| formula | space group | method | result |
|---|---|---|---|
| Mg5Pd4Cu | P4/mmm | r2SCAN meta-GGA | mean Bader effective charge Q_B of Mg 1.58 e; mean Bader effective charge Q_B of Pd -1.62 e; mean Bader effective charge Q_B of Cu -1.42 e |
| BaScGa₂ | P4/mmm | r2SCAN meta-GGA | mean Bader effective charge Q_B of Ba 1.06 e; mean Bader effective charge Q_B of Sc 1.44 e; mean Bader effective charge Q_B of Ga -1.25 e |
| Ag₂BiV₃S₆ | P6̄2m | r2SCAN meta-GGA | mean Bader effective charge Q_B of Ag 0.21 e; mean Bader effective charge Q_B of Bi 0.41 e; mean Bader effective charge Q_B of V 1.45 e; mean Bader effective charge Q_B of S -0.86 e |
| SrMgRu₂Ge₂ | P4mm | r2SCAN meta-GGA | mean Bader effective charge Q_B of Sr 1.33 e; mean Bader effective charge Q_B of Mg 1.46 e; mean Bader effective charge Q_B of Ru -0.80 e; mean Bader effective charge Q_B of Ge -0.60 e |
| BaLa₅Cr₅TiO₁₈ | P3 | r²SCAN+U | mean Bader effective charge Q_B of Ba 1.55 e; mean Bader effective charge Q_B of La 2.15 e; mean Bader effective charge Q_B of Cr 1.86 e; mean Bader effective charge Q_B of Ti 2.35 e; mean Bader effective charge Q_B of O -1.33 e |
| C₉H₁₈N₂O₃S | P2₁ | r²SCAN+rVV10 | mean Bader effective charge Q_B of C 0.25 e; mean Bader effective charge Q_B of H 0.08 e; mean Bader effective charge Q_B of O -1.34 e; mean Bader effective charge Q_B of N -1.40 e; mean Bader effective charge Q_B of S 3.17 e |
| MgFeAlO₄ | P4₁22 | r²SCAN+U | mean Bader effective charge Q_B of Mg 1.75 e; mean Bader effective charge Q_B of Fe 1.92 e; mean Bader effective charge Q_B of Al 2.56 e; mean Bader effective charge Q_B of O -1.56 e |
| SrIr3Ge7 | R-3c | r2SCAN meta-GGA | mean Bader effective charge Q_B of Sr 1.38 e; mean Bader effective charge Q_B of Ir -0.97 e; mean Bader effective charge Q_B of Ge 0.22 e |
| YCo₂AsN | Cmcm | r2SCAN meta-GGA | mean Bader effective charge Q_B of Y 1.88 e; mean Bader effective charge Q_B of Co 0.23 e; mean Bader effective charge Q_B of As -0.72 e; mean Bader effective charge Q_B of N -1.61 e |
| MgTiPt₂ | P4/mmm | r2SCAN meta-GGA | mean Bader effective charge Q_B of Mg 1.60 e; mean Bader effective charge Q_B of Ti 1.50 e; mean Bader effective charge Q_B of Pt -1.55 e |
| TbSeBr | Pmmn | r²SCAN+rVV10 | mean Bader effective charge Q_B of Tb 1.94 e; mean Bader effective charge Q_B of Se -1.25 e; mean Bader effective charge Q_B of Br -0.69 e |
| Ba₄SrAu₃ | Cc | r2SCAN meta-GGA | mean Bader effective charge Q_B of Ba 1.06 e; mean Bader effective charge Q_B of Sr 0.93 e; mean Bader effective charge Q_B of Au -1.72 e |
| ordered Ta₀.₇₅Nb₀.₂₅ | Fm3̄m | r2SCAN meta-GGA | mean Bader effective charge Q_B of Ta -0.07 e; mean Bader effective charge Q_B of Nb 0.22 e |
| CsPaSe₂Cl | P2₁/m | r²SCAN+rVV10 | mean Bader effective charge Q_B of Cs 0.83 e; mean Bader effective charge Q_B of Pa 2.17 e; mean Bader effective charge Q_B of Se -1.14 e; mean Bader effective charge Q_B of Cl -0.73 e |
| BaRh₆Ge₃Si | P6̄m2 | r2SCAN meta-GGA | mean Bader effective charge Q_B of Ba 1.18 e; mean Bader effective charge Q_B of Rh -0.44 e; mean Bader effective charge Q_B of Ge 0.20 e; mean Bader effective charge Q_B of Si 0.89 e |
| aluminum orthophosphate tridymite | P6₃mc | r2SCAN meta-GGA | mean Bader effective charge Q_B of Al 2.62 e; mean Bader effective charge Q_B of P 3.97 e; mean Bader effective charge Q_B of O -1.65 e |
| Ba₂RhIr | R3m | r²SCAN+rVV10 | mean Bader effective charge Q_B of Ba 0.89 e; mean Bader effective charge Q_B of Rh -0.71 e; mean Bader effective charge Q_B of Ir -1.07 e |
| TiRhPtZn | F4̄3m | r2SCAN meta-GGA | mean Bader effective charge Q_B of Ti 1.59 e; mean Bader effective charge Q_B of Rh -0.74 e; mean Bader effective charge Q_B of Pt -1.28 e; mean Bader effective charge Q_B of Zn 0.43 e |
| CsYSiS4 | P21 | r²SCAN+rVV10 | mean Bader effective charge Q_B of Cs 0.84 e; mean Bader effective charge Q_B of Y 2.06 e; mean Bader effective charge Q_B of Si 2.71 e; mean Bader effective charge Q_B of S -1.40 e |
| Sc₄GaAlO | Cmcm | r2SCAN meta-GGA | mean Bader effective charge Q_B of Sc 1.45 e; mean Bader effective charge Q_B of Ga -2.18 e; mean Bader effective charge Q_B of Al -2.08 e; mean Bader effective charge Q_B of O -1.53 e |
| La₃AgAl₃Sn₂ | P6̄2m | r2SCAN meta-GGA | mean Bader effective charge Q_B of La 1.34 e; mean Bader effective charge Q_B of Ag -1.36 e; mean Bader effective charge Q_B of Al 0.10 e; mean Bader effective charge Q_B of Sn -1.48 e |
| MgIn2Se4 | P-1 | r²SCAN+rVV10 | mean Bader effective charge Q_B of Mg 1.66 e; mean Bader effective charge Q_B of In 1.17 e; mean Bader effective charge Q_B of Se -1.00 e |
| Ca₃ScNi₈ | R3m | r2SCAN meta-GGA | mean Bader effective charge Q_B of Ca 1.24 e; mean Bader effective charge Q_B of Sc 1.51 e; mean Bader effective charge Q_B of Ni -0.65 e |
| Na₂ThF₆ | P321 | r2SCAN meta-GGA | mean Bader effective charge Q_B of Na 0.91 e; mean Bader effective charge Q_B of Th 3.03 e; mean Bader effective charge Q_B of F -0.81 e |